DFT results

LiGaGeO₄ in R-3 | r²SCAN shifted to the HSE06 gap | refractive index for 589 nm light polarised normal to the c axis: 1.69 | nc(589 nm): 1.71